We ran HISS on a near-interface V_C at SiO2/4H-SiC(1-100) (2.0 Å past interface 1 into 4H-SiC, position bonded to 4 silicon atoms) (remark: one site in one model; shallow levels aren't counted; the defect moves or rebonds away from this site; includes a wider rearrangement of the stack) and found that its lowest-formation-energy charge state with the Fermi level at the valence band edge of 4H-SiC is 2 e and its equilibrium defect charge with EF aligned to the bottom of the conduction band of 4H-SiC is -2 e.